Calculated properties

- silicon (Si), Ti_i center, charge +1, spin 3/2, about Td symmetry, nucleus: Si with 4 Si at 2.36 Å, 8.06 Å from the atom with the most spin, mean of 24 alike: PBEsol on HSE06 geometries atomic spin population (Voronoi partitioning) 0.004 electrons
- O2 adsorbed on Ru(10-15): rev-vdW-DF2 (remark: some starts fell apart, so it may be short-lived) shortest O–Ru bond length between adsorbate and surface 1.91 Å, oxygen–oxygen bond length in the adsorbate 1.45 Å
- atomic F adsorbed on α-cristobalite SiO2(101) with 4.9 OCH3 per nm², adsorbate loading of 0.61 per nm²: r2SCAN+rVV10 (remark: distant slab atoms move, so it may depend on the cell's size; at best metastable, as a reacted form is lower in r2SCAN+rVV10) shortest bond from adsorbate F to surface Si 1.66 Å
- MoOCl4 on Mo(110) with 5.3 preadsorbed Cl atoms per nm², A = 1.12 nm²: rev-vdW-DF2 (remark: the layer rearranges into a higher form than its reference, and a lower one may exist; it may split as it lands) minimum Mo-Mo bond length between adsorbate and surface 2.50 Å, shortest Cl–Mo bond length between adsorbate and surface 2.44 Å, shortest O–Mo bond length between adsorbate and surface 2.08 Å, longest intra-adsorbate Mo-Cl bond length 2.56 Å, molybdenum–oxygen bond length in the adsorbate 2.13 Å
- the gas-phase silylation TiBr4 + SiH2Cl2 → Ti(SiHCl2)Br3 + HBr: ωB97M-V//ωB97X-D3(BJ) (remark: not checked against measurements) 298 K reaction enthalpy 144.9 kJ mol⁻¹, molar Gibbs energy change on reaction at 100 °C and a pressure of 1 bar 146.0 kJ mol⁻¹, molar Gibbs energy change on reaction at 200 °C and a pressure of 1 bar 147.2 kJ mol⁻¹, molar Gibbs energy change on reaction at 300 °C and a pressure of 1 bar 148.4 kJ mol⁻¹, molar Gibbs energy change on reaction at 400 °C and a pressure of 1 bar 149.6 kJ mol⁻¹
- hydrogen substituting for oxygen (H_O) in a-InGaZnO4 at a low density of 4.75 g/cm³, 3-site average, local environment 2 In + 1 Zn: HSE06 (remark: a learned potential made the glass; not checked against measurements; the RPA puts such levels lower in energy; some of its traps are shallow in r2SCAN, and may ionise in a larger cell) (+1/−1) CTL below the CBM -0.24 eV, (+1/-1) charge transition level below the conduction band minimum, after any downhill hop in each charge state -0.44 eV
- GaMe adsorbed on bare Cu(111), molecularly adsorbed at 1.14 per nm²: RPBE shortest bond from adsorbate Ga to surface Cu 2.46 Å
- α-SnO (space group P4/nmm), La on Sn's site, in the growth that favours it most, with chemical potentials relative to the elements of -5.58 eV for La and 0 eV for Sn: r2SCAN+rVV10 with HSE06 band edges (remark: an unsure finite-size correction; not checked against measurements) ΔEf(q = +1) with the Fermi energy at the VBM 1.57 eV, formation energy (EF = Eg/2) 1.71 eV
- chlorinated (-111)-oriented slab of monoclinic HfO2 with 9.2 × 10¹⁴ chlorine atoms per cm², reaction Hf(CH3)3* + Cl* + CH4(g) → Hf(CH3)4* + HCl(g) at a top Hf atom (originally bonded to 4 O and 3 Cl), cell area 1.31 nm²: ωB97M-V//r2SCAN+rVV10 (remark: not checked against measurements; includes the strain of a crowded layer; may include a rearrangement of the surface) reaction energy of the ligand's uptake 2.44 eV
- TiN(100) (clean surface), reaction Ru(tmm)(CO)3 → Ru(tmm)(CO)2* + CO* (Ru(tmm)(CO)3 = tricarbonyl(trimethylenemethane)ruthenium) at a full inhibitor layer of CF3COOH (bound by CF3COOH → C2O2F3* + ½ H2; 5.6 per nm²), less one molecule per cell,, supercell area of 1.78 nm²: r2SCAN+rVV10 (remark: not checked against measurements) E(adsorbed products) − E(separated reactants) 0.30 eV
- wurtzite AlN with Mg on 16.7% of the cation sites and Zr on 16.7% of the cation sites, (0001) film at 0% biaxial strain, one quasi-random Al32Mg8Zr8N48 cell, single domain: r²SCAN (remark: not checked against measurements) C11 305 GPa, C12 137 GPa, C13 119 GPa, C33 234 GPa, C44 98 GPa
- interstitial O in amorphous In-Ga oxide (In:Ga = 3:1), at a site where it rests at charge 0 as a peroxide ion, with O bonded to In at 2.12 Å, In at 2.13 Å, In at 2.63 Å, and O bonded to In at 2.16 Å, In at 2.41 Å, In at 2.54 Å, Fermi level at the conduction band minimum, against ½O2: HSE06 (remark: a learned potential made the glass; not checked against measurements, and a related check on crystals missed; a single hole may be bound too weakly; one site in one model) E_f (q = -1) 0.85 eV
- MAX-phase Ti2GaC, at the r2SCAN equilibrium geometry: LAK areal ballistic conductance for transport normal to the (0001) plane 0.190 ×10¹⁵ S/m², areal ballistic conductance for transport normal to the (10-10) plane 0.542 ×10¹⁵ S/m², areal ballistic conductance for transport normal to the (11-20) plane 0.519 ×10¹⁵ S/m², areal ballistic conductance for transport normal to the (10-11) plane 0.536 ×10¹⁵ S/m²
- adsorbed NbCl2 + adsorbed H → adsorbed NbCl + adsorbed HCl on Si-terminated NbSi2(10-12): RPBE//rev-vdW-DF2 (remark: this method puts whole depositions too far uphill; the surface itself rearranges) ΔrE for separately adsorbed species 0.70 eV
- SiH4 on the (110) surface of tungsten: optB88-vdW//rev-vdW-DF2 (remark: the same calculation in rev-vdW-DF2 missed its lab check on binding energies) ΔG of adsorption at 200 °C and a pressure of 10 Pa, harmonic adsorbate model -1.33 eV, ΔG of adsorption at 300 °C and a pressure of 10 Pa, harmonic adsorbate model -1.09 eV, ΔG of adsorption at 400 °C and a pressure of 10 Pa, harmonic adsorbate model -0.86 eV
- gaseous SnCl3I, name: trichloroiodotin: ωB97X-D3(BJ) Sn Hirshfeld charge 0.49 e, q_Hirshfeld per Cl atom -0.15 e, I Hirshfeld charge -0.02 e